DFT results

r²SCAN gives rhombohedral Ga2Al3Zn3 (R-3m) a bulk modulus of 74 GPa.
PBEsol+DMFT gives epsilon-iron monosilicide (P213) a largest lasting moment of a d shell in the paramagnet of 0.275 μB and a largest instantaneous moment of a d shell of 1.603 μB.